Q: What does r2SCAN+SOC give for Pd-site Re in Pd2In3 (P-3m1) (sublattice concentration 1/12) (remark: doubtful)?
A: The mean density of states in a window of roughly ±0.4 eV centred on E_F is 0.327 states/eV per atom.

Task: estimate the DFT (r2SCAN) result for Ti-site Mg in TiTa5Al2C4 (P3m1) (sublattice concentration 1/4).
Answer: mean density of states in a window of roughly ±0.4 eV centred on E_F 0.274 states/eV per atom

Q: What does DFT-PBEsol give for Ca substituting for Cu (site 1 of 2) in Cu3Nb2O8 (P-1) (1 in 6) (remark: not the ground state; doubtful: the moment doesn't fit the electron count, so bands are partly filled on this k-mesh)?
A: The mean density of states in a window of roughly ±0.4 eV centred on E_F is 0.287 states/eV per atom, the electron spin polarization in an energy window around E_F is -14.50 %, the net spin magnetic moment per cell is 4.785 μ_B and the largest local magnetic moment (spin contribution) is 0.586 μ_B.

Task: estimate the hybrid DFT (HSE06) result for a neutral Sn vacancy (site 3 of 3) in ordered Sn0.1875Ge0.8125 (Cm) (48-atom supercell) (remark: doubtful: a label or description may not fit the structure that was computed).
Answer: mean density of states in a window of roughly ±0.4 eV centred on E_F 0.116 states/eV per atom